First-principles data

crystal, space group, case, functional, remark, result, measured
reaction Rh(acac)(cod)* + O* → Rh(cyclo[CCH2CH2CHCHCH2CH2CH])(acac)* + OH* on Rh(211), -, "acac: acetylacetonate, cod: 1,5-cyclooctadiene", harmonic transition-state theory on r2SCAN+rVV10//rev-vdW-DF2, the same calculation in rev-vdW-DF2 missed its lab check on barriers; the slab's lower magnetic state isn't used, log10 of the forward reaction rate per site in s⁻¹ at unit coverages and 200 °C 0.3; log10 of the forward reaction rate per site in s⁻¹ at unit coverages and 300 °C 2.7; log10 of the forward reaction rate per site in s⁻¹ at unit coverages and 400 °C 4.4, -
HfO2/SiO2 on Si(001), -, Si atom (bonded to 1 P at 2.31 Å and 3 Si at 2.35 to 2.37 Å; bonded to the added P; 1.8 Å into the Si from the Si/SiO2 interface at the channel's lower face) at a Si dangling bond (backed by two Si and one O) with P in place of the Si (charge 0; 0.4 Å into the Si from the Si/SiO2 interface at the channel's lower face) in a stack, HSE06 ΔSCF, atoms' shifts narrowly missed their lab check; one small model of the interface; the frozen core made Si's shifts 12% too large in test molecules, Si 2p CLS vs. the average BE inside defect-free Si 0.07 eV, -
zinc-blende ZnS, F-43m, "Re on Zn's site, with the pure elements as reservoirs", r2SCAN with HSE06 band edges, not checked against measurements, formation energy (E_F = E_g/2) 4.17 eV; equilibrium charge state for a mid-gap Fermi level 1 e, -
amorphous In-Ga-Zn oxide (In:Ga:Zn = 10:1:1), -, "In atom (neighbours O at 2.11, 2.17, 2.21 and 2.43 Å; H at 1.74 Å; nearest metal Ga at 3.09 Å; 1.74 Å from the defect) at an O vacancy with one H 2.5 Å away (charge -1; as H on metal; the missing O was bonded to 3 In and 1 Ga; the metals nearest to the vacant site are Ga at 1.6 Å, In at 2.1 Å, In at 2.2 Å, In at 2.4 Å and In at 3.6 Å)", HSE06 on r2SCAN geometries, "such values missed their lab check, which had only other elements; a learned potential made the glass; the structure isn't a minimum in HSE06; metals trap two of the electrons, and in HSE06 such forms are almost never as stable as charge +1", ¹¹⁵In nuclear quadrupole coupling constant (C_Q) -403 MHz; EFG asymmetry parameter η 0.84, -
Sn diffusion along the coincidence interface of Cu(111) with Ta-terminated trigonal Ta2N(0001), -, "near-coincidence 13:9 cell, rotated through 13.9°, Ta2N layer under -1.2% and -1.2% in-plane strain", PBEsol, the same calculation in r2SCAN missed its lab check; an idealized interface, "relative stability of substitutional Sn (energy above the lowest-energy Sn state there) 0.00 eV; energy of substitutional Sn paired with an Cu-site vacancy, relative to the lowest-energy Sn state there 0.29 eV", -
"WCl5 adsorbed on Ge(100)-(2×1), with one OH and one H on each dimer, and every OH on the same side of the row", -, "coverage 0.78 per nm², intact", r2SCAN+rVV10, a bond of the surface opens, minimum W-O distance between adsorbate W and surface O 1.82 Å; shortest H···Cl hydrogen-bond distance (surface O-H donor) 2.13 Å; largest Δd(W-Cl) on adsorption 0.248 Å, -
zincblende Si0.5Ge0.5, -, "silicon-site nickel, an ordered alloy, charge -2, spin 1, about C3v symmetry, nucleus: Ge with 1 Ni at 2.33 Å and 3 Si at 2.39 to 2.41 Å, 2.33 Å from the atom with the most spin, mean of 3 alike", DD-PBE0 on HSE06 geometries, -, spin density integrated over the atom's Voronoi cell 0.118 electrons, -
reaction SiH4* → SiH3* + H* on Si-terminated CoSi2(111) precovered with 2.7 Me-amd per nm², -, "1.49 nm² cell, Me-amd: N,N'-dimethylacetamidinate", optB88-vdW//rev-vdW-DF2, not checked against measurements; the layer rearranges into a lower form than its reference; the layer has a lower arrangement that the search missed, energy of reaction with all species adsorbed separately -0.90 eV, -
a-SiO2 with F coverage of 4.1 nm⁻², -, "O atom (bonded to C and Si; one of 3 alike) of intact adsorbed (3-aminopropyl)triethoxysilane, θ = 0.69 nm⁻²", r2SCAN+rVV10, "one small patch, and a learned potential made the glass; the surface is metastable, as it has a lower form", O–C bond length 1.43 Å; O–Si bond length 1.63 Å; vertical distance above the highest heavy atom of the adsorbate-free surface 1.6 Å, -
amorphous In-Ga oxide (In:Ga = 2:1), -, "O atom (bonded to 2 In and 1 Ga; 3.47 Å from the defect) at an O vacancy holding one H (charge +1; as H on metal; the missing O was bonded to 1 In and 2 Ga; nearest metals In at 1.6 Å, Ga at 1.9 Å, Ga at 3.2 Å, In at 3.2 Å and Ga at 3.3 Å)", r2SCAN, such values missed their lab check; a learned potential made the glass; includes a lasting rearrangement of the glass, ¹⁷O C_Q 5.09 MHz; EFG asymmetry parameter η 0.16, -
step NH3* → NH2* + H* on hfac-precovered Ir(211) (1.6 hfac/nm²), -, "1.82 nm² cell, hfac: hexafluoroacetylacetonate", harmonic transition-state theory on r2SCAN+rVV10//rev-vdW-DF2, the same calculation in rev-vdW-DF2 missed its lab check on clean surfaces' barriers; any barrier to entering the layer is left out, "log10 of the probability of reaction per impinging gas molecule at 300 °C, provided the layer does not block it 0.0", -
uncoated MgO(100) substrate, -, "ordered monolayer of the amine C12H27N (R-NH2 → RNH2*, R = dodecyl), surface density 4.55 molecules per nm², 2 in each cell", rev-vdW-DF2, this kind of calculation missed its lab check; such changes were mostly too negative, "vacuum level shift ΔE_vac on coating, excluding band bending -1.49 eV", -
elementary step N2H4* + F* → NH2NH* + HF* on Pt(111), -, -, harmonic transition-state theory on optB88-vdW//rev-vdW-DF2, the same calculation in rev-vdW-DF2 missed its lab check on barriers, "common logarithm of the rate constant of the back reaction in s⁻¹ per site, at 300 °C and unit coverages 8.2", -
BPSG with an atomic ratio B:P:Si = 3:2:14 (modeled as Si28B6P4O75), -, "reaction Si-O + HCl → Si-Cl + H-O of one molecule with one Si-O bond, at one Si–O–B site with a 140° angle, chosen for a low-energy product, scissile bond 1.6 Å, 4 O on the attacked Si, 1 B and 1 Si on the leaving O", rev-vdW-DF2 on r2SCAN+rVV10 geometries, "barely checked against measurements; the glass is a bond-switching model; probably about 0.2 eV too low, to judge by coupled cluster on molecules", transition state energy E_TS (referenced to the free gas and pristine glass) 1.42 eV; activation energy E_a from the lowest-energy pre-reaction state at the bond 1.72 eV, -
formation of Mo(CO)3* and C6H6* from Mo(C6H6)(CO)3* on molybdenum (110) precovered with NH at an areal density of 9.1 × 10¹⁴ cm⁻², -, surface cell area 1.75 nm², harmonic transition-state theory on optB88-vdW//rev-vdW-DF2, "the same calculation in rev-vdW-DF2 missed its lab check on clean surfaces' barriers; the layer rearranges into a lower form than its reference; counts from the reactant's rearranged layer; the top may be too high, as its layer is in a higher form than the reactant's; only an estimate, as no saddle converged; may be too fast, as any rise to the separated fragments isn't counted", log10 k_fwd (s⁻¹) at 200 °C -7.5; log10 k_fwd (s⁻¹) at 300 °C -3.7; log10 k_fwd (s⁻¹) at 400 °C -0.9, -
amorphous indium gallium zinc oxide with an atomic ratio of In:Ga:Zn = 5:1:6, -, "Zn atom (bonded to 5 O; to 4 O without the defect; 2.42 Å from the defect) at interstitial H (charge -1; as a hydroxyl; nearest metals Zn at 2.4 Å, Zn at 2.4 Å, Zn at 2.4 Å, Ga at 2.6 Å and In at 2.7 Å)", r2SCAN, "such values missed their lab check; a learned potential made the glass; it may ionize in a larger cell; metals trap two of the electrons, and in HSE06 such forms are almost never as stable as charge +1; includes a lasting rearrangement of the glass", C_Q(⁶⁷Zn) 12.9 MHz; EFG asymmetry parameter η 0.44, -
IrO2, No. 136, "iodine interstitial migration, along the [001] axis of maximum diffusivity", RPBE + harmonic transition-state theory on rescaled r2SCAN geometries and vibrations, "not checked against measurements; the small cell strains the interstitial, raising its energy; in at least one functional the barrier is too small to resolve; most of the impurity would be trapped at vacancies, so a measured diffusivity would be lower; reaching this path from the most stable site may cost more", log₁₀ D (D in m²/s) at 100 °C -12.1; log₁₀ D (D in m²/s) at 400 °C -9.8; log₁₀ D (D in m²/s) at 800 °C -8.8; apparent activation energy of the diffusion coefficient at 400 °C 0.38 eV; common logarithm of the diffusion frequency factor D₀ in m²/s at 400 °C -7.0, -
polar orthorhombic Hf0.5Zr0.5O2 (space group Pca2_1) with 6.25% of the cations replaced by Ba and 12.5% by Nb, -, "cell and ions relaxed to zero stress, single Hf13Zr13Nb4Ba2O64 SQS cell", r2SCAN+rVV10, -, mean Bader charge on Nb atoms 2.87 e; mean Bader charge on Hf atoms 2.72 e; mean Bader charge on Zr atoms 2.68 e; mean Bader charge on Ba atoms 1.53 e; mean Bader charge on O atoms -1.32 e, -
perovskite SrZrO3 with 1 Zr replaced by Zn and 2 Sr by La in a supercell of 8 formula units, -, "0 K clamped monodomain response, lowest-energy atomic arrangement found, zero-stress geometry in P1, axes a_pc ≤ b_pc ≤ c_pc", PBEsol, "the same calculation in r2SCAN+rVV10 missed its lab check; the cell is polar, so this may be a frozen ferroelectric's response", average static dielectric constant 34.8; static κ along the a axis 35.8; b-axis static dielectric constant 33.9; c-axis static κ 34.6, -
polar o-phase (Pca21) ZrO2 (001) film with 6 layers of metal ions and vacuum on both sides, -, "[001] polar axis, two-sided H2O adsorption, 1 per side per 27 Å² cell, sides defined by the as-cut polarization", HSE06 on r2SCAN+rVV10 geometries, "not checked against measurements; the film left that phase as it relaxed, and what it became depends on the search; sensitive to the arrangement of H", "difference in vacuum energy level, positively poled face minus negatively poled face -0.44 eV", -
"indium zinc oxide (amorphous, 1 In per 5 Zn)", -, "Zn atom (bonded to 3 O and 1 H; to 4 O without the defect; 1.72 Å from the defect) at an O vacancy holding one H (charge +1; as H on metal; the missing O was bonded to 1 In and 3 Zn; nearest metals Zn at 2.0 Å, Zn at 2.2 Å, In at 2.6 Å, Zn at 2.7 Å and Zn at 3.2 Å)", r2SCAN, such values missed their lab check; a learned potential made the glass, C_Q(⁶⁷Zn) 16.3 MHz; EFG asymmetry parameter η 0.80, -
zincblende CdTe, No. 216, "cadmium-site germanium, μ_tot(q = +1) = 1 μB, μ_tot(q = 0) = 0 μB", DD-r2SCAN, -, (+1/0) charge transition level above the VBM 0.85 eV; donor ionization energy (+1/0) 0.95 eV, "CdTe (F-43m): defect level below the conduction band = 0.95 eV (for Ge, deep donor, Cd site)"
clean (111) surface of palladium, -, "O atom (in C5MoO5; bonded to C; O-C 1.14 Å) of reacted Mo(CO)6 (split into C5MoO5 (on Pd) and CO (on Pd)), θ = 0.95 nm⁻²", r2SCAN ΔSCF on r2SCAN+rVV10 geometries, not checked against measurements; other products may be lower, "initial-state part of the O 1s shift (relative to O bonded to C in gaseous hexacarbonylmolybdenum, after adding the adsorbate-free surface's work function) 0.07 eV", -
(0001)-oriented wurtzite Al0.67Sc0.33N between short-circuited titanium-terminated TiN(111) electrodes, -, "8 cation planes thick, ordered alloy with zigzag chains of the rarer cation, rock-salt TiN strained to fit the film, abrupt single-domain model, polarized from bottom to top, with one added H atom in the layer of cation plane 6 from the bottom, one per 55 Å², neutral cell, planes counted from the interface that the polarization points away from", r2SCAN+rVV10, not checked against measurements; the electrode is strained by up to 5.6%, PDOS of cation plane 1 at the Fermi level 0.048 per eV per cation; PDOS of cation plane 2 at the Fermi level 0.0080 per eV per cation; PDOS of cation plane 3 at the Fermi level 0.00087 per eV per cation; PDOS of cation plane 4 at the Fermi level 0.00017 per eV per cation; PDOS of cation plane 5 at the Fermi level 0.00013 per eV per cation; PDOS of cation plane 6 at the Fermi level 0.00069 per eV per cation, -
interstitial Rh in amorphous LaAlO3, -, "q = -1, average of the lowest-energy sites of the cells", r2SCAN, this method missed its lab check; a learned potential made the glass, separation of the rhodium atom from its closest neighbor 2.04 Å, -
Si-I, -, "interstitial chlorine paired with carbon on a lattice site, μ_tot(q = +1) = 0 μB, μ_tot(q = 0) = 1 μB", HSE06 + one-dimensional multiphonon theory, "from an extrapolated curve; near or past the s-wave limit, so it only shows fast capture; such values missed their lab check badly, and real capture can be far faster", "σ_n(T = 300 K) for direct multiphonon capture of an electron at a defect of charge +1 7.7e-13 cm²; σ_n(T = 150 K) for direct multiphonon capture of an electron at a defect of charge +1 1.4e-12 cm²; σ_n(T = 450 K) for direct multiphonon capture of an electron at a defect of charge +1 5.2e-13 cm²; electron capture coefficient C_n at 300 K by direct multiphonon capture, initial charge state +1 1.6e-05 cm³/s; E_σ for electron capture near 300 K, initial charge state q = +1 -0.02 eV", -
"hydroxylated wurtzite ZnO(0001), with 5.6 bridging OH per nm²", -, "reaction O-InMe(dmp)* + H2O → O-In(OH)(dmp)* + CH4 (co-reactant's ligand exchange; following O-H* + InMe2(dmp) → O-InMe(dmp)* + CH4; the grafted In is bonded to one O and one OH of the surface; dmp = 3-dimethylaminopropyl), 1.08 nm² cell", rev-vdW-DF2//r2SCAN+rVV10, r2SCAN+rVV10 missed its lab check on barriers; a higher saddle may lie on the way; other bonds change too; the polar slab has an unscreened field; the reference surface relaxed to a lower form, "activation barrier relative to the adsorbed state 1.40 eV; transition-state energy relative to the separated reactants 0.44 eV; E_a,rev (from adsorbed products) 1.01 eV; overall barrier height, largest energy difference between any state and a later, higher one, counting desorption 1.40 eV", -
theta-Al2O3, -, "aluminum-site hafnium, Al site with 6 O ligands, mean bond length 1.93 Å, net spin moment 0 μB when the charge is +1 and 1 μB when it is 0", r2SCAN, "such barriers missed their lab check, and real ones can be far lower", "classical thermal barrier for hole capture from the 1D configuration-coordinate model, starting charge state 0 1.36 eV", -
amorphous In-Ga oxide (In:Ga = 1:1), -, "O atom (bonded to 3 In and 1 Ga; to 2 In and 1 Ga without the defect; 3.29 Å from the defect) at interstitial H (charge +1; as a hydroxyl; nearest metals Ga at 2.3 Å, Ga at 2.5 Å, In at 2.7 Å, In at 2.8 Å and Ga at 3.3 Å)", r2SCAN, such values missed their lab check; a learned potential made the glass; includes a lasting rearrangement of the glass, ¹⁷O C_Q 2.11 MHz; EFG asymmetry parameter η 0.63, -
amorphous In-Ga-Zn oxide (In:Ga:Zn = 2:1:3), -, "O atom (bonded to 1 In and 2 Zn; to 1 In and 3 Zn without the defect; 3.05 Å from the defect) at an O vacancy holding one H (charge +1; as H on metal; the missing O was bonded to 2 In and 2 Zn; nearest metals Zn at 2.0 Å, In at 2.3 Å, In at 2.3 Å, Zn at 3.0 Å and Zn at 3.1 Å)", r2SCAN, such values missed their lab check; a learned potential made the glass, ¹⁷O C_Q 5.05 MHz; EFG asymmetry parameter η 0.58, -
polar orthorhombic HfO2 (space group Pca2_1) with 3.12% of the cations replaced by Ba and 6.25% by Ta, -, "zero pressure, single Hf29Ta2BaO64 SQS realization, uniform (no nucleation or domain walls) switching through the tetragonal phase", HSE06 on r2SCAN+rVV10 geometries, not checked against measurements, polarization switching barrier 64.0 meV per formula unit, -
"fluorinated anatase TiO2 (001) surface bearing 4.7 terminal F/nm², after 4.7 O/nm² were each substituted by 2 F", -, "reaction O(surface) + 2 HF(g) → 2 F(surface) + H2O(g), 1.28 nm² surface cell", rev-vdW-DF2//r2SCAN+rVV10, "not checked against measurements; a rebuilt layer, which a real surface needn't reach", "integral reaction energy at this coverage, averaged from zero coverage -1.25 eV; mean energy of reaction for raising the coverage from 3.1 per nm² to this value -1.25 eV", -